We ran r²SCAN on the (10-10) surface of TiNiSi (P-62m) (15.7 Å film) and found that its electron work function is 3.57 eV.
When the (0001) face of trigonal Rh$_2$In$_3$ (P$\bar{3}$m1, no. 164) (21.9 Å thick) is calculated with LDA, the electron work function is 4.53 eV.
When the (010) surface of Ti4CN3 (P2/c) (12.0 Å film) is calculated with r²SCAN, the electron work function is 2.91 eV.
When the (010) face of monoclinic ScHfAu$_4$ (C2/m, no. 12) (7.0 Å thick) is calculated with r²SCAN, the electron work function is 4.05 eV.
We ran HSE03 on a (110)-cut slab of Pd$_2$AuZn (film thickness ~9 Å) and found that its electron work function is 4.89 eV.
We ran optB86b-vdW on the (100) face of Pb3SSeTe (C2/m) (film thickness 6.5 Å) and found that its electron work function is 4.47 eV.
When the (110) face of monoclinic Ti$_4$Ta$_2$C$_5$ (C2/m, no. 12) (4.4 Å thick) is calculated with r²SCAN, the electron work function is 3.15 eV.
When the (10$\bar{1}$0) face of trigonal PdAgSn$_2$ (P$\bar{3}$m1, no. 164) (10.8 Å thick) is calculated with HSE06, the electron work function is 4.25 eV.
We ran PBEsol on the (010) face of orthorhombic LaCrSe$_3$ (Pnma, no. 62) (3.9 Å thick) and found that its electron work function is 4.84 eV.
We ran r²SCAN on a (10-10) film of Mg5Cu (about 9 Å thick ({11-20} on the underlying hexagonal axes)) and found that its electron work function is 3.53 eV.
We ran r2SCAN+rVV10 on the (10-10) surface of Sr2RuGa3 (P63/mmc) (14.9 Å film) and found that its electron work function is 2.33 eV.
We ran r²SCAN on the (101) face of tetragonal CaSc$_4$Zn$_5$ (P4/mmm, no. 123) (13.2 Å thick) and found that its electron work function is 3.44 eV.
We ran PBEsol on the (11-20) surface of Ti2GaC (R-3m) (6.1 Å film) and found that its electron work function is 3.40 eV.
When a (10$\bar{1}$0)-cut slab of ScCoGe (~11 Å thick, indexed on the ordered crystal's axes, outermost Sc replaced by Hf) is calculated with LDA (remark: doubtful), the electron work function is 3.96 eV.
We ran r²SCAN on a (110) film of MgAuIn (about 9 Å thick, with Hg for the outermost Au) and found that its electron work function is 4.18 eV.
We ran HSE06 on the (11$\bar{2}$0) face of trigonal VW$_3$CN$_3$ (P3m1, no. 156) (5.7 Å thick) and found that its electron work function is 4.87 eV.
We ran r²SCAN on a (110)-cut slab of MgZrZn$_2$ (~9 Å thick, outermost Mg replaced by In) and found that its electron work function is 4.01 eV.
We ran r²SCAN on the (11$\bar{2}$0) face of rhombohedral NiCuAl$_3$ (R3m, no. 160) (4.2 Å thick) and found that its electron work function is 4.50 eV.
When a (100) film of Ti2Nb3Ru5 (about 13 Å thick ({211} on the underlying cubic axes), with Al for the outermost Ru) is calculated with HISS, the electron work function is 4.36 eV.
We ran r²SCAN on the (11$\bar{2}$0) face of rhombohedral KCrSeTe (R3m, no. 160) (5.9 Å thick) and found that its electron work function is 3.77 eV.
When a (101)-cut slab of TiHg (~14 Å thick, outermost Hg replaced by Ag) is calculated with HSE12 (remark: doubtful), the electron work function is 4.01 eV.
We ran MS0 on the (100) face of tetragonal LaNbPO (P4/nmm, no. 129) (10.0 Å thick) and found that its electron work function is 3.32 eV.
We ran PBEsol on the (100) face of tetragonal Pt$_4$Ni$_3$Ga (I4/mmm, no. 139) (5.8 Å thick) and found that its electron work function is 5.32 eV.
We ran HSE06 on a (001) film of Ca2ScO3 (about 10 Å thick ({110} on the underlying cubic axes), with Mg for the outermost Ca) and found that its electron work function is 4.11 eV.
We ran PBEsol on the (101) surface of TiNi2Si3 (I4/mmm) (3.7 Å film) and found that its electron work function is 4.58 eV.
When the (100) face of tetragonal ZrTaSi (P4/nmm, no. 129) (7.6 Å thick) is calculated with vdW-DF3-opt2, the electron work function is 4.26 eV.
When the (100) face of tetragonal Ca$_4$FeO$_5$ (I4/m, no. 87) (11.0 Å thick) is calculated with PBEsol, the electron work function is 1.72 eV.
We ran vdW-DF-cx on the (100) surface of LaRuIrGa2 (I-4m2) (4.4 Å film) and found that its electron work function is 3.74 eV.
When the (110) face of tetragonal Mn$_3$Co$_5$Ni$_2$ (P4/mmm, no. 123) (5.2 Å thick) is calculated with BEEF-vdW (remark: not the ground state), the electron work function is 4.67 eV.
When the (110) face of cubic Mn$_2$FeGa (F$\bar{4}$3m, no. 216) (4.0 Å thick) is calculated with BEEF-vdW, the electron work function is 4.64 eV.
When the (110) face of full-Heusler TiRu$_2$Si (18.9 Å thick) is calculated with HSE06, the electron work function is 4.25 eV.
We ran MVS on the (110) face of monoclinic PtPd$_3$P (C2/m, no. 12) (10.6 Å thick) and found that its electron work function is 4.47 eV.